Simulation summary

La4N2SSe2 in C2/m, monoclinic; GGA-PBEsol (remark: doubtful); static dielectric constant 22.1
elpasolite-type K2LiFeF6, neutral lithium vacancy defect, 40-atom cell; r2SCAN+rVV10; computed widest gap near the Fermi level 1.788 eV; computed gap between filled and empty levels 0.000 eV
Ni2CuAl5 in P2, monoclinic; GGA-PBEsol; volume 13.2 Å³ per atom
ordered In0.5Ga1.5Se2Te in Cm, monoclinic; GGA-PBEsol; shear modulus (Hill average) 16.22 GPa; Young's modulus (Hill average) 40.61 GPa; Poisson's ratio (Hill average) 0.252
ordered GaP0.375As0.625 in Cm, monoclinic, neutral phosphorus-on-arsenic antisite defect (site 2 of 5), 32-atom cell, from the pure elements; r2SCAN+D3(BJ)-ATM; formation energy -0.15 eV
FePd2O6, nickel-for-palladium substitution in a sheet, 1 in 8; DFT-LDA; work function 7.32 eV
Cu2AlTeSe2 in Cmc21; GGA-PBEsol; bulk modulus 69 GPa
Ca3InN3 in Cmcm, (001) surface, 5.0 Å film; r²SCAN; ionization energy 3.61 eV
Ti3B4 in Immm, orthorhombic, (100) facet, 4.5 Å film; r²SCAN; mean distance to the nearest neighbour 1.979 Å; distance between the film's outermost nuclei 3.110 Å; shortest distance between two atoms 1.709 Å
Pt2Zn3Sn2 in P63/mmc, hexagonal, neutral interstitial zinc, 42-atom cell; r²SCAN; largest shift of a host atom 1.180 Å
CdCN2 in R-3m, rhombohedral, hafnium-for-cadmium substitution, 1 in 8; r2SCAN+rVV10 (remark: doubtful: it includes the strain energy of another functional's geometry); substitution energy -1.32 eV
Ni2Ge3O8 in C2/m, monoclinic, (100) facet, 4.7 Å film; DFT-LDA; largest spin moment on one atom 1.523 μB
stannite Cu2HgGeTe4 in I-42m, tetragonal, (100) facet, 12.3 Å film; GGA-PBEsol (remark: doubtful: the gap is so narrow that the bands may be crossed or inverted); computed smallest direct gap 0.381 eV
HgGeSe in P21/m, monoclinic, (100) facet, 11.8 Å film; SCAN+rVV10 (remark: doubtful: it includes the strain energy of another functional's geometry); surface energy 0.32 J/m²
CaPb2SnTe2S2 in P2/m, monoclinic; GGA-PBEsol; elastic Debye temperature 222.4 K
RhCoP in P4/nmm, tetragonal; GGA-PBEsol; formation energy -0.73 eV per atom